Simulation summary

Compound  Space group  Method  Remark  Result
AlMoB2O6  R32  r2SCAN+U  -  largest local moment 1.79 μB; net magnetization 0.00 T; min(E_non-FM) − EFM -9 meV per magnetic atom
MoBa2N2  P6_3/m  r2SCAN+rVV10  the magnetic order is undecided  largest local moment 0.02 μB; net magnetization 0.02 T; spin polarization ratio at the Fermi energy (absolute value) 60 %
InFeMg3N4  P1  DFT (r2SCAN)  -  largest local moment 3.30 μB; net magnetization 0.00 T; min(E_non-FM) − EFM -577 meV per magnetic atom
CuFeAsI  R-3m  r2SCAN+rVV10  -  largest local moment 3.19 μB; net magnetization 0.00 T; min(E_non-FM) − EFM -228 meV per magnetic atom